Formula & Space group & Theory & Electronic DOS in a window of about ±0.2 eV centered on the Fermi energy [states/eV per atom] \\
\hline
Hf$_2$MoSi$_2$ & C2/m & r2SCAN meta-GGA & 0.477 \\